First-principles data

elementary step CH₂CO* → CH₂* + CO* on RuAl(110) with mixed Al/Ru termination
functional: harmonic transition-state theory on r²SCAN+rVV10//rev-vdW-DF2
remark: the same calculation in rev-vdW-DF2 missed its lab check on barriers; the saddle is mainly another motion than the bond's breaking; the slab's lower magnetic state isn't used
decadic logarithm of the forward rate coefficient in s⁻¹ at 200 °C: 6.0
decadic logarithm of the forward rate coefficient in s⁻¹ at 300 °C: 7.3
decadic logarithm of the forward rate coefficient in s⁻¹ at 400 °C: 8.2
common logarithm of the rate constant of the back reaction in s⁻¹ per site, at 300 °C and unit coverages: -0.6
log10 of the fraction of gas-phase collisions with the surface that lead to reaction at 300 °C: 0.0

the reaction MoO2Cl2* → MoO2Cl* + Cl* on Mo(110) precovered with 3.6 C2H5 per nm², 1.12 nm² cell
functional: harmonic transition-state theory on r²SCAN+rVV10//rev-vdW-DF2
remark: the same calculation in rev-vdW-DF2 missed its lab check on clean surfaces' barriers; the layer rearranges into a higher form than its reference, and a lower one may exist; it may split as it lands; no saddle, and the path may rise further; may be too fast, as any rise to the separated fragments isn't counted
decadic logarithm of the forward rate coefficient in s⁻¹ at 200 °C: 9.9
decadic logarithm of the forward rate coefficient in s⁻¹ at 300 °C: 10.5
decadic logarithm of the forward rate coefficient in s⁻¹ at 400 °C: 10.8

reaction Rh(hfac)(CO)₂* → Rh(hfac)(CO)* + CO* on Rh(111) precovered with 15.9 Zn per nm², 1.57 nm² cell, hfac: hexafluoroacetylacetonate
functional: harmonic transition-state theory on RPBE//rev-vdW-DF2
remark: the barrier may be too high, as the path starts above the reactants' lowest state; may be too fast, as any rise to the separated fragments isn't counted; the reactant is unbound in this method, so this means little
decadic logarithm of the forward rate coefficient in s⁻¹ at 200 °C: 11.5
decadic logarithm of the forward rate coefficient in s⁻¹ at 300 °C: 12.0
decadic logarithm of the forward rate coefficient in s⁻¹ at 400 °C: 12.4

elementary step N₂H₄* → NH₂NH* + H* on F-covered Ir(111) with 7.8 preadsorbed F atoms per nm², 1.03 nm² cell
functional: harmonic transition-state theory on rev-vdW-DF2
remark: this method missed its lab check on clean surfaces' barriers; the barrier may be too high, as the path starts above the reactants' lowest state
decadic logarithm of the forward rate coefficient in s⁻¹ at 200 °C: -3.7
decadic logarithm of the forward rate coefficient in s⁻¹ at 300 °C: -0.7
decadic logarithm of the forward rate coefficient in s⁻¹ at 400 °C: 1.4

reaction Ni(tmeda)Cl2* → Ni(CH3N(CH2)CH2CH2N(CH3)CH3)Cl2* + H* on Ni/Si-terminated NiSi(111) precovered with 7.8 Ni per nm², 1.54 nm² cell, tmeda: tetramethylethylenediamine
functional: harmonic transition-state theory on optB88-vdW//rev-vdW-DF2
remark: the same calculation in rev-vdW-DF2 missed its lab check on clean surfaces' barriers; an adsorbed state may be short-lived; it may split as it lands; may be too fast, as any rise to the separated fragments isn't counted
decadic logarithm of the forward rate coefficient in s⁻¹ at 200 °C: 2.0
decadic logarithm of the forward rate coefficient in s⁻¹ at 300 °C: 3.9
decadic logarithm of the forward rate coefficient in s⁻¹ at 400 °C: 5.2

the reaction Al(N(CH3)2)2Cl* → Al(N(CH3)2)2* + Cl* on Al-terminated Ni2Al3(10-11)
functional: harmonic transition-state theory on r²SCAN+rVV10//rev-vdW-DF2
remark: the same calculation in rev-vdW-DF2 missed its lab check on barriers
decadic logarithm of the forward rate coefficient in s⁻¹ at 200 °C: 2.9
decadic logarithm of the forward rate coefficient in s⁻¹ at 300 °C: 5.0
decadic logarithm of the forward rate coefficient in s⁻¹ at 400 °C: 6.4
common logarithm of the rate constant of the back reaction in s⁻¹ per site, at 300 °C and unit coverages: 7.3
log10 of the fraction of gas-phase collisions with the surface that lead to reaction at 300 °C: 0.0

Langmuir–Hinshelwood step RuOF₄* + Zn* → RuOF₃* + ZnF* on the (0001) surface of Ru precovered with 15.7 Zn per nm², 1.02 nm² cell
functional: harmonic transition-state theory on rev-vdW-DF2
remark: this method missed its lab check on clean surfaces' barriers; an adsorbed state may be short-lived; the path may rise further; the barrier may be too low, as DFT didn't follow the whole path; a lower minimum lies just before the saddle; only an estimate, as no saddle converged; may be too fast, as any rise to the separated fragments isn't counted
log10 of the forward rate coefficient in s⁻¹ per surface site at 200 °C, for unit coverages of the reactants: 13.0
log10 of the forward rate coefficient in s⁻¹ per surface site at 300 °C, for unit coverages of the reactants: 13.1
log10 of the forward rate coefficient in s⁻¹ per surface site at 400 °C, for unit coverages of the reactants: 13.1

the reaction Hf(CH3O)(MeCp)2(CH3)* → Hf(CH3O)(MeCp)2* + CH3* on Si-terminated HfSi(210) (axes b < c < a)
functional: harmonic transition-state theory on optB88-vdW//rev-vdW-DF2
remark: the same calculation in rev-vdW-DF2 missed its lab check on barriers
decadic logarithm of the forward rate coefficient in s⁻¹ at 200 °C: 6.5
decadic logarithm of the forward rate coefficient in s⁻¹ at 300 °C: 7.6
decadic logarithm of the forward rate coefficient in s⁻¹ at 400 °C: 8.5
common logarithm of the rate constant of the back reaction in s⁻¹ per site, at 300 °C and unit coverages: 5.4
log10 of the fraction of gas-phase collisions with the surface that lead to reaction at 300 °C: 0.0